## TaWIrCo₅ in Amm2, no. 38
HSE06 results
cell volume per atom: 12 Å^3/atom

## Ag₄CuIn₃ in P3m1, no. 156, biaxial ε_∥ = +0.8%, (112̄0) plane
PBEsol results
cell volume per atom: 18 Å^3/atom

## YbNi₂Ge₂ in I4/mmm, no. 139, ε_[001] = +1.5%, uniaxial
r²SCAN+rVV10 results
cell volume per atom: 16 Å^3/atom

## In2Al2PAs3 in P3m1
GFN1-xTB (tight binding) results
cell volume per atom: 24 Å^3/atom

## CsKTl₂Se₄ in I4, no. 79
PET-MAD-S 1.6+D3(BJ) (machine-learned potential) results
cell volume per atom: 31 Å^3/atom

## Mg₃CdZn₃O₇ in R3m, no. 160, biaxial ε_∥ = +1.2%, (0001) plane
r2SCAN results
cell volume per atom: 13 Å^3/atom

## SrLaVO₄ in I4mm, no. 107
PBEsol results
cell volume per atom: 13 Å^3/atom

## BaAl4 in I4/mmm, +0.75% biaxial strain in the (001) plane
SCAN results
cell volume per atom: 24 Å^3/atom